Calculated properties

r2SCAN meta-GGA run on NbRhIrGa [I-4m2] finished: average interband contribution to Im(ε) in the 800–2500 nm range = 31
r2SCAN meta-GGA run on LuFe6Ge6 [P6/mmm] finished: average interband contribution to Im(ε) in the 800–2500 nm range = 36
r2SCAN meta-GGA run on LaIrSn5 [P4/mmm] finished: average interband contribution to Im(ε) in the 800–2500 nm range = 43
r2SCAN meta-GGA run on YbPtGe2 [Immm] finished: average interband contribution to Im(ε) in the 800–2500 nm range = 35